Calculated properties

compound  symmetry  case  functional  result
ZrGe2O6  P-31m  -  DFT-PBEsol  minimum optical phonon frequency ω_min at the Γ point (imaginary modes negative) 172.3 cm⁻¹; average high-frequency dielectric constant 4.712; mean long-wavelength refractive index 2.171; birefringence n∥ − n⊥ relative to the optic axis 0.010
molybdenum dinitride  P63/mmc  +2.4% uniaxial strain along [11-20]  DFT-PBEsol  minimum optical phonon frequency ω_min at the Γ point (imaginary modes negative) 159.5 cm⁻¹; directionally averaged lattice thermal conductivity κL at 300 K 115.9 W/m-K; phonon thermal conductivity κph in the plane normal to c at 300 K 114.7 W/m-K; lattice thermal conductivity in the c direction at 300 K 118.3 W/m-K; κl,avg (300 K, no isotope scattering) 159.4 W/m-K
RuPt  P4/mmm  +6.75% shear strain between [100] and [001]  DFT-PBEsol  minimum optical phonon frequency ω_min at the Γ point (imaginary modes negative) 130.3 cm⁻¹
CGe4Si  P3m1  -  GFN1-xTB (tight binding)  minimum optical phonon frequency ω_min at the Γ point (imaginary modes negative) 48.08 cm⁻¹